Computed values

La2GaAl2As (Imm2, no. 44); MACE-MPA-0 (machine-learned potential); lowest zone-center optical phonon frequency (negative if imaginary) 55.02 1/cm
Sr2NiWO6 (strontium nickel tungstate) (I4/m, no. 87), fluorine incorporated on the oxygen sublattice (6-fold site), 1 out of 18; DFT-PBE (remark: doubtful); total magnetic moment per cell 5 μ_B; largest local spin magnetic moment μ_spin 1.420 μ_B